DFT results

Task: estimate the rev-vdW-DF2 result for the reaction Mo(C6H6)2* → Mo(cyclo[CCHCHCHCHCH])(C6H6)* + H* on Mo(110) precovered with 11.4 O per nm² (1.75 nm² cell) (remark: the layer has a lower arrangement that the search missed; the barrier may be too high, as the path starts above the reactants' lowest state; the layer rearranges into a higher form than its reference, and a lower one may exist).
Answer: C-H distance in the transition state (breaking bond) 1.46 Å, magnitude of the transition state's imaginary frequency (rigid slab) 1102 cm-1, net Bader charge on the adsorbate in the transition state 0.17 e and zero-point correction to the forward barrier -0.20 eV

Q: What does rev-vdW-DF2 give for the reaction Ru(acac)3* → Ru(CH3C(O)CHC(CH2)O)(acac)2* + H* on Ru(0001) precovered with 7.5 H per nm² (1.59 nm² cell, acac: acetylacetonate)?
A: The C-H distance in the transition state (breaking bond) is 1.43 Å, the magnitude of the transition state's imaginary frequency (rigid slab) is 757 cm-1, the net Bader charge on the adsorbate in the transition state is -1.08 e and the zero-point correction to the forward barrier is -0.14 eV.

Task: estimate the rev-vdW-DF2 result for the loss of one H atom from adsorbed CHCHCHCCHO to the Ir(111) surface, leaving CCHCHCCHO* and H*.
Answer: C-H distance in the transition state (breaking bond) 1.43 Å, magnitude of the transition state's imaginary frequency (rigid slab) 662 cm-1, net Bader charge on the adsorbate in the transition state -0.60 e and zero-point correction to the forward barrier -0.14 eV

Task: estimate the rev-vdW-DF2 result for the reaction Rh(C2H4)2(Cp)* → Rh(cyclo[CCHCHCHCH])(C2H4)2* + H* on Rh(111) precovered with 5.7 NH per nm² (1.57 nm² cell).
Answer: C-H distance in the transition state (breaking bond) 1.52 Å, magnitude of the transition state's imaginary frequency (rigid slab) 686 cm-1, net Bader charge on the adsorbate in the transition state -0.12 e and zero-point correction to the forward barrier -0.20 eV